First-principles data

r2SCAN meta-GGA gives the tetragonal ZnCo₄(101) surface (#87) (8.9 Å thin film) a near-Fermi-level density of states (DOS, window half-width ≈ 0.2 eV) of 0.781 states/eV per atom, a near-EF spin polarization of -57.61 % and a largest single-site spin moment (m_max) of 2.018 μ_B. HSE06 hybrid DFT gives the tetragonal CuAg₄(101) surface (#87) (10.0 Å thin film) (remark: doubtful) a near-Fermi-level density of states (DOS, window half-width ≈ 0.2 eV) of 0.277 states/eV per atom. DFT-LDA gives the (001) surface of Ni8Al (I4/mmm) (5.2 Å film) a near-Fermi-level density of states (DOS, window half-width ≈ 0.2 eV) of 1.763 states/eV per atom, a near-EF spin polarization of -60.55 % and a largest single-site spin moment (m_max) of 0.522 μ_B. HSEsol predicts that tetragonal Ba₂As (#139) has a near-Fermi-level density of states (DOS, window half-width ≈ 0.2 eV) of 0.463 states/eV per atom. vdW-DF predicts that a thin film exposing the (110) face of GaCuLaCa (with a thickness of about 10 Å) has a near-Fermi-level density of states (DOS, window half-width ≈ 0.2 eV) of 0.608 states/eV per atom. HSE06 hybrid DFT predicts that the tetragonal VGeSb(100) surface (#129) (9.0 Å thin film) has a near-Fermi-level density of states (DOS, window half-width ≈ 0.2 eV) of 0.264 states/eV per atom, a near-EF spin polarization of -75.65 % and a largest single-site spin moment (m_max) of 1.962 μ_B. r2SCAN meta-GGA predicts that the orthorhombic CoZr₃Ge₂(100) surface (#62) (16.0 Å thin film) has a near-Fermi-level density of states (DOS, window half-width ≈ 0.2 eV) of 0.677 states/eV per atom. DFT-LDA predicts that the trigonal Ni₂Pd(101̄0) surface (#164) (9.0 Å thin film) has a near-Fermi-level density of states (DOS, window half-width ≈ 0.2 eV) of 1.811 states/eV per atom, a near-EF spin polarization of -70.96 % and a largest single-site spin moment (m_max) of 0.814 μ_B. BLYP gives the (11-20) surface of AlB2-type TaB2 (P6/mmm) (9.3 Å film) a near-Fermi-level density of states (DOS, window half-width ≈ 0.2 eV) of 0.307 states/eV per atom. r2SCAN meta-GGA predicts that the hexagonal SnRh₂Mg₄Ge(112̄0) surface (#187) (11.0 Å thin film) has a near-Fermi-level density of states (DOS, window half-width ≈ 0.2 eV) of 0.413 states/eV per atom. optB88-vdW gives a thin film exposing the (110) face of BiAgMg (thickness ~12 Å, Cu replacing the outermost Ag atoms) a near-Fermi-level density of states (DOS, window half-width ≈ 0.2 eV) of 0.151 states/eV per atom. HSE06 hybrid DFT gives the tetragonal ZnPdBaSb₂(110) surface (#129) (7.1 Å thin film) a near-Fermi-level density of states (DOS, window half-width ≈ 0.2 eV) of 0.305 states/eV per atom. SOGGA gives a thin film exposing the (100) face of SnCo₂Zr₂ (thickness ≈ 11 Å, indices referred to the ordered cell) a near-Fermi-level density of states (DOS, window half-width ≈ 0.2 eV) of 0.732 states/eV per atom. DFT-LDA gives the tetragonal VHfGe(001) surface (#129) (14.4 Å thin film) a near-Fermi-level density of states (DOS, window half-width ≈ 0.2 eV) of 1.026 states/eV per atom. TM predicts that the orthorhombic Al₂IrSc(001) surface (#63) (3.5 Å thin film) has a near-Fermi-level density of states (DOS, window half-width ≈ 0.2 eV) of 0.746 states/eV per atom. optB88-vdW gives the rhombohedral NiPtCoSi₃(112̄0) surface (#160) (5.6 Å thin film) (remark: doubtful: the cells may differ in a second way, such as a distortion that only some of them made, so their differences needn't come from the stated change) a near-Fermi-level density of states (DOS, window half-width ≈ 0.2 eV) of 0.634 states/eV per atom.